We ran PBEsol on SiSn (P63/mmc, no. 194) (remark: doubtful: it includes the strain energy of another functional's geometry) and found that its energy per atom referenced to the P2/c structure is 108.5 meV per atom.
We ran r²SCAN on SnGe (P63mc) and found that its energy per atom referenced to the P2/c structure is -227.0 meV per atom.
When zinc tungstate (I41/a, no. 88) is calculated with LDA (remark: doubtful: it includes the strain energy of another functional's geometry), the energy per atom referenced to the P2/c structure is 149.7 meV per atom.
We ran rSCAN on PbSn (R-3m, no. 166) (remark: doubtful: it includes the strain energy of another functional's geometry) and found that its energy per atom referenced to the P2/c structure is 6.08 meV per atom.
When fergusonite yttrium tantalate (C2/c, no. 15) is calculated with LDA (remark: doubtful: it includes the strain energy of another functional's geometry), the energy per atom referenced to the P2/c structure is 2.31 meV per atom.
We ran MACE-MPA-0 (machine-learned potential) on aluminum tantalate (Pc, no. 7) (remark: doubtful: it relaxed to a cell whose proportions differ from the given one's by over 8%) and found that its energy per atom referenced to the P2/c structure is 22.70 meV per atom.